Ir8Fe [I4/mmm] was studied in r²SCAN, where its formation energy per atom equals -0.03 eV per atom.

When Co9Se8 (Fm-3m) is measured, the formation enthalpy is -617.6 kJ/mol (298.15 K, direct synthesis calorimetry). Within r²SCAN, pentlandite-type Co9Se8 is found to have a formation energy per atom of -0.20 eV per atom.

Ru2ThSi2 [I4/mmm] was studied in r²SCAN, where its formation energy per atom equals -0.99 eV per atom.

Within r2SCAN+rVV10, Sc2RbF7 [Cmmm] is found to have a formation energy per atom of -4.10 eV per atom.

YRhGa [Pnma] was studied in r²SCAN, where its formation energy per atom equals -0.94 eV per atom.

Within r²SCAN, CaAg2Cd9 [I41/amd] is found to have a formation energy per atom of -0.15 eV per atom.

Within r²SCAN, Hf4GaN2 [P63/mmc] is found to have a formation energy per atom of -1.29 eV per atom.

TlSr3N [P63/mmc] was studied in r2SCAN+rVV10, where its formation energy per atom equals -0.64 eV per atom.